Calculations on NiAgAl2 (Fm-3m) with EAM (force field) yield an energy of mixing from NiAl and AgAl in the Pm-3m structure of 64.40 meV/atom.